| Compound | System | Method | Remark | Result |
|---|---|---|---|---|
| hydroxylated alpha-phase Al₂O₃ (0001) with 15.3 × 10¹⁴ bridging OH groups per cm² | Cl atom (in Cl3Hf; bonded to Hf; accepting an H bond from O; Cl-Hf 2.44 Å) of the adsorbed product of the step O-H* + HfCl4 → O-HfCl3* + HCl, adsorbed at a surface density of 0.73 × 10¹⁴ per cm² | HSE06 ΔSCF on r²SCAN+rVV10 geometries | not checked against measurements; the product may have lower forms | Cl 2p3/2 binding energy shift relative to Cl bonded to Hf in gas-phase HfCl₄ -3.72 eV |
| hydroxylated m-HfO₂(1̄11) with terminal and bridging OH coverages of 2.3 and 2.3 nm⁻² | Cl atom (in Cl4Ta; bonded to Ta, and to Hf of the surface; Cl-Ta 2.44 Å, Cl-surface Hf 2.81 Å) of the adsorbed product of the step O-H* + TaCl5 → O-TaCl4* + HCl, adsorbed at a surface density of 0.76 × 10¹⁴ per cm² | HSE06 ΔSCF on r²SCAN+rVV10 geometries | not checked against measurements; the product may have lower forms | Cl 2p3/2 binding energy minus the mean 2p3/2 binding energy of the inequivalent Cl atoms bonded to Ta in gaseous TaCl₅ -2.23 eV |
| (2×2)-O_hcp/Ru(0001) at θ_O = 0.25 | Cl atom (bonded to Ta; one of 2 alike) of intact adsorbed TaCl5, adsorbed at a surface density of 0.99 × 10¹⁴ per cm² | r²SCAN ΔSCF on r²SCAN+rVV10 geometries | not checked against measurements | Cl 2p3/2 CLS w.r.t. Ta-bound Cl in TaCl₅(g) (heavy-neighbour distance 2.27 Å, adsorbate-free surface WF added) -3.14 eV; initial-state part of the Cl 2p3/2 shift (relative to Cl bonded to Ta in gaseous TaCl5, 2.27 Å from its heavy neighbour, after adding the adsorbate-free surface's work function) -1.08 eV; final-state (screening) part of the Cl 2p3/2 shift (relative to Cl bonded to Ta in gaseous TaCl5, 2.27 Å from its heavy neighbour, after adding the adsorbate-free surface's work function) -2.06 eV |
| hydroxylated α-cristobalite SiO₂(101) (single silanols, 4.9 OH/nm²) | Cl atom (in Cl3HHfLaO2; bonded to Hf; one of 2 alike) of the adsorbed product of the step La-O-H* + HfCl4 → La-O-HfCl3* + HCl (earlier: LaCp3 binds at O-H and loses Cp as CpH, then H2O replaces the grafted group's Cp with OH, releasing CpH (twice)), adsorbed at a surface density of 0.61 × 10¹⁴ per cm² | PBEsol ΔSCF on r²SCAN+rVV10 geometries | not checked against measurements; the product may have lower forms | Cl 2p3/2 binding energy shift relative to Cl bonded to Hf in gas-phase HfCl₄ -1.60 eV |
| clean Si(100)-p(2×2) surface with asymmetric dimers | Cl atom (bonded to Si) of intact adsorbed SiMe2Cl2, adsorbed at a surface density of 0.85 × 10¹⁴ per cm² | PBEsol ΔSCF on r²SCAN+rVV10 geometries | not checked against measurements; at best metastable, as a reacted form is lower | core-level Cl 2p3/2 binding-energy shift (relative to Cl bonded to Si in gaseous SiMe2Cl2) -0.21 eV |
| bare Rh(111) | Cl atom (in Cl2Si; bonded to Si, and to Rh of the surface; one of 2 alike) of reacted Si2Cl6 (split into 2 × Cl2Si (on Rh) and 2 × Cl (on Rh)), coverage 1.01 per nm² | PBEsol ΔSCF on r²SCAN+rVV10 geometries | not checked against measurements; other products may be lower | Cl 2p3/2 binding energy plus the adsorbate-free surface's work function minus the 2p3/2 binding energy of Cl bonded to Si in gaseous Si₂Cl₆ -2.31 eV |
| NH₂/NH-terminated a-Si₃N₄ (4.3 NH₂ nm⁻², 4.3 NH nm⁻²) | Cl atom (no bond to the surface; accepting 3 H bonds from N) of reacted HCl (split into Cl (with no bond to the surface) and H (on N)), adsorbed at a surface density of 0.86 × 10¹⁴ per cm² | HSE06 ΔSCF on r²SCAN+rVV10 geometries | not checked against measurements; one small patch, and a learned potential made the glass; the surface is metastable, as it has a lower form; other products may be lower | Cl 2p3/2 binding energy shift relative to Cl bonded to H in gas-phase HCl -6.60 eV |
| Mo(110)-(2×1)-O (θ = 1/2, 3-fold hollow sites) | Cl atom (bonded to 3 Mo of the surface; one of 2 alike) of reacted TiCl4 (split into Cl2Ti (on Mo and O) and 2 × Cl (on Mo)), adsorbed at a surface density of 0.89 × 10¹⁴ per cm² | r²SCAN ΔSCF on r²SCAN+rVV10 geometries | not checked against measurements; other products may be lower | Cl 2p3/2 binding energy plus the adsorbate-free surface's work function minus the 2p3/2 binding energy of Cl bonded to Ti in gaseous TiCl₄ -2.03 eV; initial-state component of the Cl 2p3/2 binding energy shift with respect to Cl bound to Ti in gaseous TiCl₄, vacuum-referenced by adding the adsorbate-free surface's work function 0.58 eV; screening term in ΔEB(Cl 2p3/2) relative to Ti-bound Cl in TiCl₄(g), with the adsorbate-free work function φ added to the Fermi-referenced EB -2.61 eV |